## Mn5Si (Cmmm, No. 65)
PBEsol+SOC results
magnetic moment: 0.52 Bohr magnetons per atom